DFT results

formula	symmetry	method	result
tetragonal K2NaNbSe4	I-42m	r2SCAN+rVV10	hole mass (in the ab plane) 0.79 m_e; hole mass (along c) 1.8 m_e
tetragonal LaAgPF	P4/nmm	r²SCAN	gap slope with pressure -28.0 meV/GPa; computed gap slope with log volume 2.75 eV; computed least direct gap slope with log volume 2.48 eV; hydrostatic bulk modulus 98.4 GPa
Li2CdSiO4	Pmn21	r2SCAN + SOC	r2SCAN gap with the coupling 3.48 eV
rhombohedral CrAu4Zn3	R-3m	r²SCAN	mean Bader charge (Cr) 0.97 e; mean Bader charge (Au) -0.69 e; mean Bader charge (Zn) 0.60 e
monoclinic Ca2Cu2Si	C2/c	r²SCAN	formation energy -0.33 eV per atom
C14H10Cl2Cu2N4	P21/c	r2SCAN+rVV10	hole mass (along c) 17 m_e
orthorhombic CaCuGa4	Cmcm	r²SCAN	formation energy -0.33 eV per atom
tetragonal Y2CoRu3Si4	P-4m2	r²SCAN	mean Bader basin volume (Y) 14.6 Å³; mean Bader basin volume (Co) 14.4 Å³; mean Bader basin volume (Ru) 19.6 Å³; mean Bader basin volume (Si) 14.5 Å³
monoclinic Mg3AgAu	C2/m	r²SCAN	formation energy -0.35 eV per atom
monoclinic RbSbP2S6	P21	HSE06	computed least direct gap 3.13 eV; computed band gap with spin-orbit coupling 3.07 eV; computed least direct gap with spin-orbit coupling 3.09 eV
orthorhombic MnSbTe3	Pnma	r2SCAN+rVV10	states at the Fermi level 0.26 per eV per atom
orthorhombic Zr4GeC2	Cmcm	r²SCAN	mean interband ε2 from 800 to 2500 nm 24